When a Ba2SrB18(100) slab (P4/mmm, No. 123) (terminated by Ba2Sr over 3 B and, on the other side, terminated by 3 B over 12 B) is calculated with r²SCAN, the γ_avg is 2.25 J/m^2 and the average of the principal surface stresses (mean of both faces, tension positive) is -0.8 N/m. We ran r²SCAN on a MgPtNbO6(001) slab (P42nm, No. 102) (terminated by MgO2 over NbO2 and, on the other side, terminated by PtO2 over NbO2) and found that its γ_avg is 1.73 J/m^2 and its average of the principal surface stresses (mean of both faces, tension positive) is -0.2 N/m. We ran r2SCAN+rVV10 on the (031) surface of Er6CoTe2 (Amm2) (ending in Er over 2 Er and, on the other side, ending in 2 Er over 2 Te) and found that its γ_avg is 1.03 J/m^2 and its average of the principal surface stresses (mean of both faces, tension positive) is 0.8 N/m. We ran r²SCAN on a FePd5(001) slab (Cmmm, No. 65) (terminated by 3 Pd over FePd2 and, on the other side, terminated by FePd2 over 3 Pd) and found that its γ_avg is 1.77 J/m^2 and its average of the principal surface stresses (mean of both faces, tension positive) is 2.0 N/m.